DFT results

Task: estimate the r²SCAN result for Nb substituting for Ta in Sr3Ta2O7 in I4/mmm (1 in 4).
Answer: substitution energy E_sub 0.03 eV

Task: estimate the HISS result for ZnRbP in No. 194.
Answer: computed minimum direct band gap 1.728 eV

Task: estimate the PBEsol result for Zn₂AgPd₈ in No. 71.
Answer: bulk modulus 167 GPa

Q: What does r²SCAN+D3(BJ)-ATM give for Si substituting for P (next to 4 Al) in In3Al3P2As4 in P3m1 (1 in 6) (remark: doubtful: the moment doesn't fit the electron count, so bands are partly filled on this k-mesh)?
A: The net μ_spin per cell is 0.555 Bohr magnetons and the largest single-site spin moment (m_max) is 0.054 Bohr magnetons.

Task: estimate the HSE06 result for ZnCo₃(112̄0) in No. 166 (film 3.8 angstroms in thickness).
Answer: density of states N(E) averaged over approximately E_F ± 0.2 eV 0.161 states/eV per atom, degree of spin polarisation around E_F 15.89 % and largest single-site spin moment (m_max) 2.141 Bohr magnetons

Task: estimate the r²SCAN result for a Va_Cr[0] center (site 1 of 2) in Cr₂AgScO₈ in No. 119 (36 atoms/cell).
Answer: net μ_spin per cell 4 Bohr magnetons and largest single-site spin moment (m_max) 0.638 Bohr magnetons

Task: estimate the HSE06 result for MgP2 in Pna21.
Answer: computed maximum bandgap in the neighbourhood of the Fermi energy 2.040 eV and computed energy of the lowest unoccupied state relative to the highest occupied state 2.040 eV

Task: estimate the HSE06 result for the (110) surface of Hf2Au3 in I4/mmm (7.3 Å film).
Answer: density of states N(E) averaged over approximately E_F ± 0.2 eV 0.546 states/eV per atom

Q: What does DD-RSH-CAM give for WNiSrRaO₆ in No. 216 (remark: not the ground state)?
A: The computed maximum bandgap in the neighbourhood of the Fermi energy is 5.183 eV, the computed energy of the lowest unoccupied state relative to the highest occupied state is 5.183 eV and the largest single-site spin moment (m_max) is 1.869 Bohr magnetons.

Task: estimate the SOGGA result for Al₆Cu₇(101̄1) in No. 166 (film 4.1 angstroms in thickness).
Answer: density of states N(E) averaged over approximately E_F ± 0.2 eV 0.466 states/eV per atom

Task: estimate the r²SCAN result for a Cu_Ir center in AlCoIrTi in No. 216 (1 out of 8).
Answer: density of states N(E) averaged over approximately E_F ± 0.4 eV 0.352 states/eV per atom, net μ_spin per cell 9.978 Bohr magnetons and largest single-site spin moment (m_max) 1.400 Bohr magnetons

Q: What does HSE06 give for Hf₆Si₂P(101̄0) in No. 189 (film 6.2 angstroms in thickness)?
A: The computed bandgap energy is 0.00 eV.